Calculated properties

FeIr2Pd (space group R3m), (11-20) surface, 4.0 Å film / HISS / magnetic moment: 1.0 μ_B/atom
Pt2Ni5Ga2 (space group C2/m) / PET-OMat-S (machine-learned potential) / bulk modulus B: 188 GPa
MgZn2SSe2(100) surface (space group I-4m2), 9.9 Å film / HSE06 / mean nearest-neighbor separation: 2.401 Å / separation of the film's two opposite outermost atomic planes: 8.435 Å / minimum interatomic distance: 2.292 Å
CoPt, (001) film, about 7 Å thick, with Pd for the outermost Pt / r²SCAN+SOC / E_vac − EF: 4.9 eV
AgCu2Al4 (space group I4mm), Zn-for-Cu substitution (Zn_Cu) (next to 8 Al and 4 Cu), 1 in 10 / r²SCAN / cell length a: 2.784 Å / c: 26.68 Å / mean dopant–neighbour distance over the 12 closest atoms: 2.704 Å / ΔV/V (per-atom volumes): 0.732 %
Mo3Al8(100) surface (space group C2/m), 13.5 Å film / PBEsol / surface formation energy: 2.5 J/m^2
Sr3Zn6Ga3PbGe2 (space group Fmm2) / PET-OMAD-S (machine-learned potential) / formation energy per atom: -0.4 eV atom⁻¹
Sc3GaO, (110)-oriented film, about 13 Å thick (on the ordered crystal's own axes), with In for the outermost Sc / HSE06 / calculated E_gap: 0.0 eV
TaRuCu2 (space group I4/mmm), Mo-for-Ru substitution (Mo_Ru), 1 in 9 / PBEsol / substitution energy E_sub: 1.2 eV
Sr4BiSbBr2 (space group P2_1/m) / PBEsol / volume per atom: 36 Å³ per atom
CaAu2Zn5 (space group Immm), neutral C interstitial (C_i), 24-atom cell, from the pure elements / HSE06 (remark: doubtful: it includes the strain energy of another functional's geometry) / defect formation enthalpy ΔHf: 2.9 eV
Hf2BN (space group Cmcm), (001) surface, 9.5 Å film / HSE06 / calculated E_gap: 0.0 eV